| Compound | System | Method | Monoclinic angle [degrees] | Volume per cation site [Å³] |
|---|---|---|---|---|
| monoclinic (P21/c) Hf0.5Zr0.5O2 with Ag on 6.25% of the cation sites and compensating vacancies on 4.69% of the O sites | stress-free, one quasi-random Hf15Zr15Ag2O61 cell | r2SCAN+rVV10 | 99.2 | 34.81 |
| aluminum and yttrium co-doped monoclinic HfO₂ (P21/c) on 3.12% and 3.12% of cation sites respectively, with 1.56% of O sites vacant for charge compensation | fully relaxed, single Hf₃₀AlYO₆₃ SQS | r2SCAN+rVV10 | 99.4 | 34.21 |
| monoclinic HfO₂, space group P21/c, doped with potassium (6.25% of cation sites) and containing 4.69% compensating oxygen vacancies | fully relaxed, single Hf₃₀K₂O₆₁ SQS | r2SCAN+rVV10 | 98.7 | 34.59 |
| monoclinic HfO₂, space group P21/c, doped with holmium (18.8% of cation sites) and containing 4.69% compensating oxygen vacancies | fully relaxed, single Hf₂₆Ho₆O₆₁ SQS | r2SCAN+rVV10 | 98.6 | 35.27 |
| P21/c ZrO₂ with 6.25% of the cations replaced by Sr and 12.5% by Ta | fully relaxed, single Zr₂₆Ta₄Sr₂O₆₄ SQS | r2SCAN+rVV10 | 98.9 | 35.17 |